Computed values

We ran WC on Cd2GaLiSe4 (space group I-42m) and found that its electron band mass is 0.13 m0.

When BaO6SrZr2 (space group Imm2) (-2% uniaxial strain parallel to [100]) is calculated with AM05, the electron band mass is 0.65 m0.

When O2Zr (space group P42/nmc) ([001], [110] shear strain component = +1.5%) is calculated with hybrid DFT (HSE06), the electron band mass is 0.79 m0.

Experiment gives CdTe (zincblende, F-43m) an electron mass of 0.11 m_e (300 K). We ran DFT (LDA) on CdTe (space group P-3m1) and found that its electron band mass is 0.11 m0.